## Sn8Cd7Cu16CaS32 (I-42m)
r2SCANh results
atomic volume: 21.3 A^3/atom

## V15Si8O56As (R3)
r2SCAN meta-GGA results
E_form: -2.52 eV per atom

## InMg2CuS4 (Pmn21), (100)-oriented surface
r2SCAN meta-GGA results
surface energy σ: 0.58 J m-2

## BiSbS3 (Pnma)
r2SCAN+D4 results
atomic volume: 25.0 A^3/atom

## GdKTe2 (R-3m)
r2SCAN+rVV10 results
ρ: 5.28 g/cm^3
signed distance to the hull of all other phases (positive above): -157 meV/atom
cohesive energy of the solid: 4.19 eV per atom

## Ca3Ga2Si3O12 (Ia-3d)
r2SCAN+rVV10 results
E_form: -3.06 eV per atom

## Ni2TaSe3 (P21/m)
r2SCAN+rVV10 results
remark: the magnetic order is undecided
highest magnetic moment on any atom: 0.23 Bohr magnetons
magnetic polarization J: 0.00 T
absolute spin polarisation at the Fermi level: 0.00 %
energy of the lowest non-ferromagnetic order relative to the ferromagnetic state: -2 meV per magnetic atom

## CrY2SbO7 (Imma)
HSE06 hybrid DFT results
atomic volume: 11.9 A^3/atom